Simulation summary

Formula  System  Functional  Distance from Cr to O (the 4th nearest O) [Å]  Stretching force constant between Cr and O (the 4th nearest O) [eV/Å²]  Distance from Cr to O (the 5th nearest O) [Å]  Stretching force constant between Cr and O (the 5th nearest O) [eV/Å²]  Distance from Cr to O (the 6th nearest O) [Å]  Stretching force constant between Cr and O (the 6th nearest O) [eV/Å²]
monoclinic hafnium oxide  substitutional Cr impurity at the Hf site (Cr_Hf), charge -1, 3 unpaired electrons  DFT (PBEsol)  2.07  1.2  2.14  -0.2  2.20  -1.3